{"compound": "Ca-Rh-Zn compound Ca3RhZn3", "space_group": "P-1, triclinic", "method": "PBEsol+DMFT", "largest long-lived d-shell local moment in the paramagnetic state [Bohr magnetons]": 0.030, "highest instantaneous on-site magnetic moment of the d electrons [Bohr magnetons]": 0.910}
{"compound": "perovskite YTiO3", "space_group": "Pnma", "method": "PBEsol+DMFT", "largest long-lived d-shell local moment in the paramagnetic state [Bohr magnetons]": 0.818, "highest instantaneous on-site magnetic moment of the d electrons [Bohr magnetons]": 1.341}